First-principles data

When SrLaPt2Ge6 (Amm2) is calculated with r²SCAN, the elastic Debye temperature is 272.4 K. We ran HISS on rhombohedral rubidium lutetium chloride (Rb3LuCl6) (R-3) and found that its elastic Debye temperature is 138.6 K. When orthorhombic V-Al compound VAl2 (Cmmm) is calculated with HSE, the elastic Debye temperature is 623.9 K. When tetragonal Zr-Au compound ZrAu (P4/nmm) is calculated with GGA-PBEsol, the elastic Debye temperature is 280.8 K. We ran GGA-PBEsol on orthorhombic CsRbNa2Ti2O6 (Amm2) and found that its elastic Debye temperature is 314.1 K. We ran GGA-PBEsol on FrRuCl6 (R-3) (remark: not the ground state) and found that its elastic Debye temperature is 108.7 K. When tetragonal lead gallium aluminum selenide (PbGaAlSe4) (P4/nbm) is calculated with GGA-PBEsol, the elastic Debye temperature is 211.8 K. We ran GGA-PBEsol on orthorhombic In2GaBAs4 (Pmm2) and found that its elastic Debye temperature is 299.5 K. When GaAl3P3N (Amm2) is calculated with GFN1-xTB (tight binding), the elastic Debye temperature is 443.9 K. We ran N12 on hexagonal calcium copper boride (CaCuB) (P-6m2) (remark: doubtful: it relaxed to a cell whose proportions differ from the given one's by over 8%) and found that its elastic Debye temperature is 311.3 K. We ran HISS on tetragonal Pt-Au-In compound Pt2AuIn (P4/mmm) and found that its elastic Debye temperature is 265.9 K. We ran GGA-PBEsol on triclinic ZnSiO3 (P-1) and found that its elastic Debye temperature is 393.2 K.